r2SCAN+rVV10 gives the hexagonal Co(0001)/V2O5(001) interface (remark: this method failed a lab check: work of separation) a work of separation per unit area of 1.66 J/m2.

r2SCAN+rVV10 predicts that the TiN(100)/ScAl3(100) interface has a work of separation per unit area of 2.33 J/m2, a minimum atom–atom distance between film and substrate of 2.31 angstrom and a work function of TiN minus that of ScAl3 of -1.02 eV.

r2SCAN+rVV10 predicts that Fm-3m Au(100) on Fm-3m LiF(100) (remark: this method failed a lab check: work of separation) has a work of separation per unit area of 0.465 J/m2.

r2SCAN+rVV10 gives the MgF2(100)/Sr3V2O8(01-12) interface a work of separation per unit area of 0.927 J/m2, a minimum atom–atom distance between film and substrate of 2.01 angstrom and an interfacial dipole of 0.889 eV.

r2SCAN+rVV10 predicts that the MgBr2(0001)/K2PtS2(011) interface has a work of separation per unit area of 0.224 J/m2, a minimum atom–atom distance between film and substrate of 3.36 angstrom and an interfacial dipole of 0.0165 eV.

r2SCAN+rVV10 gives the GdSb(100)/SrPd2(100) interface a work of separation per unit area of 1.68 J/m2, a minimum atom–atom distance between film and substrate of 2.60 angstrom and a work function of GdSb minus that of SrPd2 of 0.219 eV.

r2SCAN+rVV10 gives the TiB2(0001)/AlTi4N3(0001) interface a work of separation per unit area of 8.69 J/m2, a minimum atom–atom distance between film and substrate of 2.37 angstrom and a work function of TiB2 minus that of AlTi4N3 of 1.41 eV.

r2SCAN+rVV10 gives the GaS(0001)/MoSe2(0001) interface a work of separation per unit area of 0.249 J/m2, a minimum atom–atom distance between film and substrate of 3.54 angstrom and an interfacial dipole of -0.0343 eV.